Formula	Space group	Functional	Remark	Formation energy [eV per atom]
LaRuCoAs2	I-4m2	HSE	-	-0.78
AgGeP	R3m	SCAN	doubtful: it includes the strain energy of another functional's geometry	0.01
In<sub>2</sub>GaTe<sub>3</sub>	P-3m1	r²SCAN	-	-0.33
Li2CoSnO4	P2/m	r²SCAN	-	-1.80
LuCoBN	P4/nmm	r²SCAN	-	-1.18
VSnSSe<sub>3</sub>	Cm	optB86b-vdW	doubtful: it includes the strain energy of another functional's geometry	-0.50
CsAuZnTe<sub>2</sub>	Cmme	GGA-PBEsol	-	-0.54
Sc<sub>2</sub>WC<sub>2</sub>	C2/c	MACE-MPA-0 (machine-learned potential)	-	-0.54
MoIrPt8	P4/m	r²SCAN	-	-0.14
Sr<sub>2</sub>V<sub>2</sub>O<sub>7</sub>	C2/m	BLYP	doubtful: it includes the strain energy of another functional's geometry	-2.98
Hf<sub>2</sub>IrNi<sub>3</sub>	R-3m	AM05	-	-0.62
ordered W<sub>3</sub>Ge<sub>0.5</sub>Si<sub>0.5</sub>	Pm-3	rMS-RPBEl	-	0.04
HfRu<sub>2</sub>Sb<sub>2</sub>	I4/mmm	RPA@r2SCAN	-	0.09
Ti<sub>3</sub>RuCu<sub>4</sub>	P4/mmm	OFR2	doubtful: it includes the strain energy of another functional's geometry	-0.28
Mg4SeTe3	Cmmm	DFT-LDA	-	-0.93
SrRh2B2N	I4/mmm	r²SCAN	-	-0.86
L12 TaRh<sub>3</sub>	-	r2SCAN+SOC	-	-0.65
Mg2HgZn5Te8	P3m1	PET-OMat-S+D3(BJ) (machine-learned potential)	-	-0.44
HfRu2In	P4/mmm	PET-OMat-S (machine-learned potential)	-	-0.41
MoCo<sub>6</sub>Ga	P4/mmm	SevenNet-l3i5 (machine-learned potential)	-	-0.08
ordered TaSnS<sub>3.5</sub>Se<sub>0.5</sub>	P3m1	HSE	doubtful: it includes the strain energy of another functional's geometry	-0.71
Sr<sub>2</sub>CP<sub>2</sub>BrI	Cm	DFT-LDA	doubtful: it includes the strain energy of another functional's geometry	-1.00
ordered CaAl<sub>0.5</sub>Ga<sub>0.5</sub>TaO<sub>5</sub>	C2	r2SCAN+D3(BJ)	doubtful: it includes the strain energy of another functional's geometry	-3.15
CaYPdAg	F-43m	OFR2	-	-0.49